Computed values

Q: What does PBEsol give for IrBa2O4 in I4/mmm (applied [100]–[001] shear of +2.4%)?
A: The lowest optical phonon at the zone centre (negative if imaginary) is 94.65 cm⁻¹.

Q: What does PBEsol give for BiAgLi2S4 in I-42m?
A: The lowest optical phonon at the zone centre (negative if imaginary) is 48.86 cm⁻¹.

Q: What does PBEsol give for Ga2S2Te in I41md (+1.5% strain applied along the [100] axis)?
A: The lowest optical phonon at the zone centre (negative if imaginary) is 45.29 cm⁻¹, the mean electronic relative permittivity is 6.769 and the long-wavelength refractive index (mean over directions) is 2.602.

Q: What does LDA give for WGe2 in I4/mmm?
A: The lowest optical phonon at the zone centre (negative if imaginary) is 173.6 cm⁻¹.

Q: What does r2SCAN+D3(BJ)-ATM give for NbBiBa2O6 in R-3?
A: The lowest optical phonon at the zone centre (negative if imaginary) is 22.11 cm⁻¹, the mean electronic relative permittivity is 5.467, the long-wavelength refractive index (mean over directions) is 2.338 and the birefringence (extraordinary less ordinary index) is -0.019.

Q: What does BLYP+D3 give for cinnabar-type mercuric oxide (under biaxial strain of +3% in the (11-20) plane)?
A: The lowest optical phonon at the zone centre (negative if imaginary) is 44.12 cm⁻¹.

Task: estimate the HSE06 result for NbPtNi4 in F-43m.
Answer: lowest optical phonon at the zone centre (negative if imaginary) 134.4 cm⁻¹

Q: What does MACE-MPA-0 (machine-learned potential) give for SnHgCuLiS4 in I-4?
A: The lowest optical phonon at the zone centre (negative if imaginary) is 47.80 cm⁻¹.

Q: What does PBEsol give for Pb4SnSe2Te3 in R3m?
A: The lowest optical phonon at the zone centre (negative if imaginary) is 32.10 cm⁻¹.

Task: estimate the PBEsol result for ordered Ga0.5Al0.5N in P4/mmm (at 3 GPa).
Answer: lowest optical phonon at the zone centre (negative if imaginary) 228.2 cm⁻¹

Task: estimate the PET-OMat-S (machine-learned potential) result for Ti2HfBi in P4/mmm (on the lattice of Ti2TaBi).
Answer: lowest optical phonon at the zone centre (negative if imaginary) 102.4 cm⁻¹

Task: estimate the HSE06 result for GaInMg2Ag4 in P4/mmm.
Answer: lowest optical phonon at the zone centre (negative if imaginary) 17.25 cm⁻¹

Task: estimate the r2SCAN result for zinc hexafluorozirconate in R-3 (remark: doubtful: the cell may not be fully relaxed).
Answer: lowest optical phonon at the zone centre (negative if imaginary) -25.90 cm⁻¹

Q: What does PBEsol give for Ti5ZnAl4 in P4/mmm?
A: The lowest optical phonon at the zone centre (negative if imaginary) is 81.01 cm⁻¹, the resistivity from phonons at 300 K (in the basal plane) is 21.53 μΩ cm, the resistivity from phonons at 300 K (along c) is 52.89 μΩ cm, the electron-phonon coupling constant λ is 0.447 and the electrons' mean free path at 300 K is 4.222 nm.

Task: estimate the r2SCAN result for HfMnPtRh in F-43m.
Answer: lowest optical phonon at the zone centre (negative if imaginary) 109.4 cm⁻¹

Task: estimate the r2SCAN result for Ni2CoCr in P4/mmm (with the lattice vectors of CrCoPt2).
Answer: lowest optical phonon at the zone centre (negative if imaginary) 128.7 cm⁻¹

Task: estimate the PBEsol result for ordered Mg0.5Cd0.5Te in P-4m2 (at 1 GPa).
Answer: lowest optical phonon at the zone centre (negative if imaginary) 39.18 cm⁻¹, mean lattice thermal conductivity at 300 K 3.994 W/(m K), lattice thermal conductivity across the c axis at 300 K 4.084 W/(m K), lattice thermal conductivity along the c axis at 300 K 3.813 W/(m K) and mean lattice thermal conductivity at 300 K with a single isotope of each element 4.058 W/(m K)

Q: What does HSE06 give for CsNaMg2Sb2 in P-3m1 (on the lattice of CsNaCd2Sb2)?
A: The lowest optical phonon at the zone centre (negative if imaginary) is 39.84 cm⁻¹.

Q: What does r2SCAN give for Hf2FeLiO6 in R3?
A: The lowest optical phonon at the zone centre (negative if imaginary) is 122.6 cm⁻¹.

Task: estimate the r2SCAN+D3(BJ) result for PH2F3 in Cmcm (at 1.5 GPa) (remark: doubtful: it relaxed to a cell whose proportions differ from the given one's by over 8%).
Answer: lowest optical phonon at the zone centre (negative if imaginary) -36.58 cm⁻¹

Q: What does SevenNet-0 (machine-learned potential) give for Tl3H2F in I4/mmm (with the lattice vectors of K3H2F)?
A: The lowest optical phonon at the zone centre (negative if imaginary) is -191.9 cm⁻¹.

Task: estimate the SG4 result for Cu3Ti in P4/mmm.
Answer: lowest optical phonon at the zone centre (negative if imaginary) 142.3 cm⁻¹

Q: What does HSE06 give for orthorhombic CuSrO2 (at 7.5 GPa)?
A: The lowest optical phonon at the zone centre (negative if imaginary) is 75.27 cm⁻¹.

Q: What does r2SCAN give for LaRa2SbO6 in R-3 (remark: doubtful: the cell may not be fully relaxed)?
A: The lowest optical phonon at the zone centre (negative if imaginary) is 55.50 cm⁻¹.

Q: What does PET-OMat-S (machine-learned potential) give for LaTi2Ni in P4/mmm?
A: The lowest optical phonon at the zone centre (negative if imaginary) is 90.05 cm⁻¹.

Q: What does PET-OMat-S (machine-learned potential) give for RuTaAs in F-43m?
A: The lowest optical phonon at the zone centre (negative if imaginary) is 163.4 cm⁻¹.

Q: What does rigid-ion Morse (force field) give for TiBaLi2O4 in I-42m?
A: The lowest optical phonon at the zone centre (negative if imaginary) is 137.3 cm⁻¹.

Q: What does LDA give for InAlSb2 in P-4m2?
A: The lowest optical phonon at the zone centre (negative if imaginary) is 36.65 cm⁻¹.

Q: What does SevenNet-l3i5 (machine-learned potential) give for TaAl2 in Cmmm?
A: The lowest optical phonon at the zone centre (negative if imaginary) is 100.1 cm⁻¹.

Q: What does PBEsol give for MgCN2 in R-3m?
A: The lowest optical phonon at the zone centre (negative if imaginary) is 257.2 cm⁻¹, the mean lattice thermal conductivity at 300 K is 23.44 W/(m K), the lattice thermal conductivity across the c axis at 300 K is 21.98 W/(m K) and the mean lattice thermal conductivity at 300 K with a single isotope of each element is 24.16 W/(m K).

Task: estimate the r2SCAN result for BiYSr2O6 in C2/m.
Answer: lowest optical phonon at the zone centre (negative if imaginary) 71.60 cm⁻¹, mean electronic relative permittivity 4.134 and long-wavelength refractive index (mean over directions) 2.033

Q: What does EAM (force field) give for Cu2Ti3 in I4/mmm (at 4 GPa)?
A: The lowest optical phonon at the zone centre (negative if imaginary) is 149.2 cm⁻¹.